First-principles data

Zr at the (10-12)[1-210] symmetric tilt grain boundary of hcp Ru (one solute atom per 0.69 nm²) was studied in RPBE (remark: the same calculation in r2SCAN missed its lab check), where its E_seg at the most favorable segregation site, relative to a substitutional site in bulk Ru (negative if bound) equals -0.94 eV.